We ran HSE06 on a Ga vacancy with added 2 H near the interface of pseudomorphic Al0.25Ga0.75N on GaN(0001) (4.2 Å into the Al0.25Ga0.75N from interface 1, the Ga face, (0001), of GaN against Al0.25Ga0.75N) (remark: one site in one model; not checked against measurements) and found that its binding energy (positive if bound) relative to 2 separate atoms of interstitial H 5.0 Å into the Al0.25Ga0.75N (Fermi level at mid-gap of GaN) is 7.08 eV and its binding energy (positive if bound) relative to 2 separate atoms of interstitial H 5.0 Å into the Al0.25Ga0.75N (Fermi level at the CBM of GaN) is 6.27 eV.